First-principles data

| Crystal | Case | Functional | Remark | Energy of the initial state with respect to a lone neutral passivated site and a free H2 molecule [eV] | Energy of the transition state with respect to a lone neutral passivated site and a free H2 molecule [eV] | Product-state energy referenced to the isolated neutral passivated defect and gaseous H2 [eV] |
|---|---|---|---|---|---|---|
| an N dangling bond (backed by two Si and one Ga) near the interface of Si3N4 on the polar faces of GaN | 1.1 Å into the amorphous Si3N4 from interface 1, the Ga face, (0001), of GaN against Si3N4, total charge 0, reaction: N-H + H′2 → N-H′ + HH′ | r²SCAN | one path at one site in one model; not checked against measurements | 0.82 | 3.78 | 0.82 |